First-principles data

[r2SCAN+rVV10] alpha-cristobalite SiO2 (101) surface carrying 4.9 × 10¹⁴ single silanols/cm², band of the Mo-Cl stretch of Cl bonded to Mo (one mode per cell) at the reacting site after the step O-MoCl4* + BEt3 → O-MoEtCl3* + BEt2Cl (earlier: MoCl5 binds at O-H and loses Cl as HCl), 1.6 nm² supercell (remark: the product may have lower forms; less sure, as it couples to atoms that were held): assigned motion's contribution to the vibrational band = 76 %